Computed values

vdW-DF2 run on SrMgOTe [P6₃mc, #186] finished: V/N = 26 Å^3/atom